Simulation summary

When ScCu₆O₈ (Fm3̄m, cubic) is calculated with r²SCAN, the magnetic moment is 0.06 μ_B/atom.

We ran r2SCAN+rVV10 on thallium tantalum selenide (Tl₃TaSe₄) (I4̄3m, cubic) and found that its density is 7.55 g/cc, its signed distance to the hull of all other phases (positive above) is -40 meV per atom and its cohesive energy Ec is 3.95 eV per atom.

When the (10-11) surface of Th2Mg3Cd (P63/mmc) is calculated with r2SCAN+rVV10, the surface formation energy is 1.23 J m⁻².

We ran r²SCAN on Ru₃WSi₂ (P4/mmm, tetragonal) and found that its volume is 13.1 A^3/atom.

When Fe₅Na₃O₉ (C2/c, monoclinic) is calculated with r2SCAN+U+rVV10, the magnetic moment is 0.00 μ_B/atom.

In the lab, SnSO4 (Pnma) shows a density of 4.2 g/cm³. We ran r2SCAN+rVV10 on stannous sulfate (SnSO₄) (P1̄, triclinic) and found that its density is 4.24 g/cc, its signed distance to the hull of all other phases (positive above) is 72 meV per atom and its cohesive energy Ec is 4.49 eV per atom.

We ran r2SCAN+rVV10 on SnNaSbTe₃ (C2/m, monoclinic) and found that its magnetic moment is 0.00 μ_B/atom.

We ran r²SCAN on Pt₅K(202̄1) surface (P6/mmm, hexagonal) and found that its work function is 4.32 eV.

When Hf2Nb2C3 (R-3m) is calculated with GGA-PBEsol, the density is 10.64 g/cc, the signed distance to the hull of all other phases (positive above) is 13 meV per atom and the electronic density of states at the Fermi level N(EF) is 0.26 per eV per atom.

When F at an interstitial site in CoFe₆Mn (R3̄m, rhombohedral) is calculated with r²SCAN, the ΔV_rel(F_i) is 13.9 Å³ and the net cell magnetic moment change ΔM for one added F atom is 2.2 Bohr magnetons.

When Bi₂AuLa(001) surface (P4/nmm, tetragonal) is calculated with r2SCAN+rVV10, the surface formation energy is 0.87 J m⁻².

We ran r²SCAN on the (112) surface of AgCuHgGeTe4 (I-4) and found that its surface formation energy is 0.34 J m⁻².

We ran HSE on Sc₂Sr₂O₅ (Pbam, orthorhombic) and found that its calculated Eg^dir is 4.36 eV and its bandgap calculated with spin–orbit coupling (SOC) is 4.34 eV.

When the dilute limit of Br doping in GaZr₂C (P6₃/mmc, hexagonal) is calculated with r²SCAN, the C-site substitutional solution enthalpy of Br is 1.29 eV, the C-site substitutional solution enthalpy of Br at solute saturation is 3.59 eV and the relaxation volume of Br on the C site is 11.7 Å³.

We ran r²SCAN on La₁₀Si₈O₃ (P6/mmm, hexagonal) and found that its surface energy of the most stable facet and termination is 0.76 J m⁻².

When Ca10AlTi8TaSi10O50 (P-1) is calculated with r²SCAN, the volume is 11.5 A^3/atom.

When interstitial N in Zr3TiN4 (R-3m) is calculated with r²SCAN, the N–host binding energy for a single guest atom is -2.92 eV, the ΔV_rel(N_i) is 11.8 Å³ and the net cell magnetic moment change ΔM for one added N atom is 0.00 Bohr magnetons.

When interstitial H in Cd2Sn2SbAs3 (C2) is calculated with r2SCAN+rVV10, against HSE06's band edges, the ΔE_form(H_i, q = +1) at the VBM is 1.04 eV.

When Be at an interstitial site in tetragonal barium molybdate is calculated with the study of a defect (r2SCAN, against HSE06's band edges), the mid-gap defect formation energy in the most favourable chemical-potential limit is 0.88 eV and the interstitial formation energy at mid-gap (elemental reference) is -1.72 eV.

We ran DD-RSH-CAM with spin-orbit coupling on chalcopyrite BeGeP₂ and found that its calculated E_gap is 1.65 eV.

When TcMoHf(013) surface (Imma, orthorhombic) is calculated with r²SCAN, the work function is 4.00 eV.

We ran r²SCAN on CoTc₃(101̄0) surface (P6₃/mmc, hexagonal) and found that its surface formation energy is 2.72 J m⁻².

We ran LDA on W3Si4 (I4/mmm) and found that its density is 11.71 g/cc, its signed distance to the hull of all other phases (positive above) is -7 meV per atom and its electronic density of states at the Fermi level N(EF) is 0.15 per eV per atom.

When AlPt₂Y(0001) surface (P6₃/mmc, hexagonal) is calculated with r²SCAN, the surface formation energy is 1.54 J m⁻².